Simulation summary

Within r2SCAN, the (110) surface of CdHg2Se2Te in Cmc21 (19.8 Å film) is found to have an electron affinity (EA) of 4.8 eV.